Simulation summary

According to optB88-vdW//rev-vdW-DF2, the H-elimination step cyclo[C(CH3)CH2CH2CH2CH]* → cyclo[C(CH3)CH2CH2CHCH]* + H* on an Pt(111) slab (remark: the same calculation in rev-vdW-DF2 missed its lab check) has an intrinsic activation energy of the surface step, from the adsorbed reactant of 0.80 eV and an Ea,app (from the gas-phase reactant) of -0.80 eV.
According to RPBE//rev-vdW-DF2, the H-elimination step cyclo[C(CHCH)CHCHCHCHCH]* → cyclo[C(CHC)CHCHCHCHCH]* + H* on an Ru(10-15) slab (remark: not checked against measurements) has a ΔEr (each adsorbed species calculated separately) of -0.37 eV.
According to r²SCAN, a vacant boron site (Va_B) in c-boron nitride (in its lowest form at each charge) (remark: not checked against measurements) has a relaxation volume in charge state -1 with the Fermi level at the valence band maximum of 1.7 Å3, a relaxation volume for q = -1, EF at the CBM of 1.1 Å3, a (dE_f/dε_∥)_min over orientations, (001) biaxial strain, tension positive, q = -1, EF = E_VBM of -95 meV/%, an upper bound over defect orientations of the formation energy change per unit tensile biaxial strain in the (001) plane, charge -1, Fermi level at VBM of -48 meV/%, a strain sensitivity of the defect formation energy under [110] uniaxial tensile stress, signed minimum over orientations (q = -1, Fermi level at VBM) of -89 meV/% and a maximum strain derivative of the defect formation energy over orientations, uniaxial tension along [110], charge state -1, Fermi level at the VBM of -7 meV/%.
At the rev-vdW-DF2//r²SCAN+rVV10 level, trimethylaluminium adsorbed on a full inhibitor layer of (dimethylamino)trimethylsilane (bound by SiMe3(NMe2) → SiC5H14N* + ½ H2; 2.0 per nm²), less one molecule per cell, on bare W(110) (1.48 nm² cell) (remark: not checked against measurements) shows a molecular adsorption energy (negative if bound) of -1.86 eV.
According to rev-vdW-DF2//r²SCAN+rVV10, the reaction Hf(OCH3)* + 3 F* → Hf vacancy + HfF3(OCH3)(g) at a top Hf atom (originally bonded to 6 F) on a-HfF4 (1.39 nm² cell) (remark: not checked against measurements; one site of one small amorphous model) has an energy required for desorption of the etch product of 2.56 eV.
At the optB88-vdW//rev-vdW-DF2 level, SiBrCl adsorbed on the (10-12) facet of NbSi2 with Si as the terminating layer (remark: the same calculation in rev-vdW-DF2 missed its lab check) shows a ΔEf [HCl(g)/SiH4(g)/HBr(g)/H2(g) reference] of -2.25 eV.
According to ωB97M-V/SMD//B3LYP-D4 with 12 explicit outer waters plus a DLPNO-CCSD(T) correction found without them, the aqueous-phase conversion of [Sc(H2O)7]³⁺ to [Sc(C2H5NO2)(OH)(H2O)4]²⁺ by uptake of C2H4NO2⁻ and loss of 2 H2O (ligand, in any protonation state: glycinate) (remark: the same calculation in ωB97M-V/SMD missed its lab check; the method's mean absolute error on like measurements is 2.3 log units) has a log stability constant (log₁₀ K) at 25 °C of 8.8.
At the LC-ωPBE-D3(BJ)/SMD//B3LYP-D4 level, the aqueous cleavage of the Si-N bond of Si(NH2)3-N(CH3)SiH3 (a cluster model of SiCN) by acid hydrolysis with H3O⁺ (3 further explicit waters, etchant at 1 mol/L, associative path) (remark: this method missed its lab check; the change with temperature is unreliable; probably overstates the barrier, as another protonated group would leave first; ωB97M-V's Si-N barriers are far below those from measured etch rates) shows a log10 of the reaction rate per bond in 1/s from the Eyring equation at 80 °C with 1 M etchant of 3.1 and a log10 of the reaction rate per bond in 1/s from the Eyring equation at 160 °C with 1 M etchant of 4.7.